Calculations on NbMnSi2 in Pmn21 with PBEsol yield a calculated band gap of 0.00 eV.
With PBE, we obtain for hexagonal cesium magnesium chloride in P63/mmc an orientationally averaged effective hole mass (harmonic average) of 2.321 m0.